First-principles data

## Fe<sub>2</sub>Al<sub>3</sub> in #164
PET-OMat-S (machine-learned potential) results
remark: not the ground state
atomic volume: 14 A^3/atom

## RuCoAl in #63, (001) biaxial strain, ε = +0.8%
optB88-vdW results
D(E) averaged from about 0.2 eV below to about 0.2 eV above E<sub>F</sub>: 1.064 states/eV per atom
spin polarization around the Fermi energy: -34.93 %
largest local spin magnetic moment μ<sub>spin</sub>: 1.577 μB

## In<sub>4</sub>N<sub>2</sub>PAs in #6
PBEsol results
atomic volume: 21 A^3/atom

## MgCdSe2 in Cm
PET-OMat-S (machine-learned potential) results
enthalpy of formation: -0.9 eV per atom

## cubic BaTiO<sub>3</sub>
PBEsol results
density: 6.189 g/cm^3
average nearest-neighbor distance: 2.149 Å
unit-cell parameter a: 3.970 Å
mean Ba-site bond distance (CN = 8): 2.807 Å
lab value: density = 6.017 g/cm³ (cubic, above 393 K), a = 4.009 Å (cubic, above 120 C transition)

## Zn<sub>2</sub>HgO<sub>3</sub> in #166
HSE06 results
remark: doubtful
hole effective mass (harmonic mean over directions): 1.022 m0

## FeNbF<sub>6</sub> in #225
PBEsol results
remark: without LO-TO splitting
highest Γ-point phonon frequency: 556 cm^-1

## Rh<sub>5</sub>InAl<sub>4</sub> in #123
PBEsol results
D(E) averaged from about 0.2 eV below to about 0.2 eV above E<sub>F</sub>: 0.274 states/eV per atom
G<sub>Hill</sub>: 98.56 GPa
modulus of elasticity (Hill average): 254.1 GPa
c<sub>11</sub>: 348.1 GPa
c<sub>12</sub>: 112.1 GPa
c<sub>13</sub>: 149.1 GPa

## Eu<sub>2</sub>Rh<sub>4</sub>AsP<sub>3</sub> in #38
HSEsol results
atomic volume: 16 A^3/atom

## AsP<sub>5</sub> in #8
LDA results
remark: doubtful: it relaxed to a cell whose proportions differ from the given one's by over 8%
atomic volume: 18 A^3/atom

## Zr<sub>4</sub>RhIn in #123
PBEsol results
atomic volume: 20 A^3/atom

## AuInGe<sub>2</sub>O<sub>6</sub> in #146
SevenNet-0 (machine-learned potential) results
enthalpy of formation: -1.1 eV per atom

## HfRuVN<sub>3</sub> in #44, same cell size and shape as HfTiVN<sub>3</sub>
PBEsol results
D(E) averaged from about 0.2 eV below to about 0.2 eV above E<sub>F</sub>: 0.598 states/eV per atom
spin polarization around the Fermi energy: 59.78 %
largest local spin magnetic moment μ<sub>spin</sub>: 0.803 μB

## wurtzite AlN
PET-OMAD-S (machine-learned potential) results
directionally averaged lattice thermal conductivity κ<sub>L</sub> at 300 K: 309.0 W/m-K
lattice contribution to the thermal conductivity normal to the c axis at 300 K: 316.6 W/m-K
κ<sub>ph</sub> ∥ c at 300 K: 293.9 W/m-K
average κ<sub>L</sub> at 300 K (isotopically pure): 309.4 W/m-K
lab value: thermal conductivity = 2.5 W/(cm K), or 250 W/(m K) (single crystal, 300 K, grown by sublimation), thermal conductivity = 285 W/(m K) (hexagonal), thermal conductivity = 260 W/(m K) (substrate ceramic)

## KBa<sub>2</sub>BiO<sub>5</sub> in #71
PBEsol results
atomic volume: 19 A^3/atom

## K<sub>2</sub>NbBiO<sub>6</sub> in #225
r²SCAN results
unit-cell parameter a: 8.159 Å
density: 5.822 g/cm^3
average nearest-neighbor distance: 2.174 Å

## Al<sub>4</sub>N<sub>3</sub>P in #8
GAM results
frequency of the lowest Γ-point optical mode (negative values denote imaginary frequencies): 165.6 cm^-1

## CdPbC4N4S4 in C2
HSE06 results
atomic volume: 22 A^3/atom

## TaNbRu<sub>3</sub> in #63
r²SCAN+D3(BJ)-ATM results
D(E) averaged from about 0.4 eV below to about 0.4 eV above E<sub>F</sub>: 0.620 states/eV per atom
mixing enthalpy with respect to I4/mmm Ta<sub>2</sub>Ru<sub>3</sub> and I4/mmm Nb<sub>2</sub>Ru<sub>3</sub>: 0.752 meV atom⁻¹

## BaSb<sub>2</sub>Al<sub>2</sub>O<sub>7</sub> in #155
GLLB-SC results
calculated smallest direct gap: 5.762 eV

## La<sub>3</sub>Lu<sub>3</sub>Bi<sub>2</sub>O<sub>6</sub> in #8
r²SCAN results
density: 8.662 g/cm^3
average nearest-neighbor distance: 2.389 Å
unit-cell parameter a: 13.47 Å
b: 3.997 Å
c-axis length: 11.89 Å
angle β between the conventional lattice vectors a and c: 119.3 deg

## MgHfGa2 in P4/mmm
vdW-DF-C09 results
D(E) averaged from about 0.2 eV below to about 0.2 eV above E<sub>F</sub>: 0.347 states/eV per atom
average band velocity magnitude at E<sub>F</sub>: 7.085 10⁵ m/s

## In<sub>2</sub>PSb in #160
PBEsol results
remark: without LO-TO splitting
highest Γ-point phonon frequency: 305 cm^-1

## α-B in #166, uniaxial strain ∥ [11-20]: +1.5%
PBEsol results
calculated smallest direct gap: 1.798 eV
lab value: B (amorphous): smallest direct gap = 1.38 eV (film, from spectral dependence of imaginary permittivity, optical constants)